Calculations on BaCu$_{6}$O$_{8}$Sr (#71) with hybrid DFT (HSE06) (remark: doubtful: it includes the strain energy of another functional's geometry) yield a formation energy referenced to the Cmmm phases of BaCu$_{3}$O$_{4}$ and SrCu$_{3}$O$_{4}$ of 2.799 meV atom⁻¹.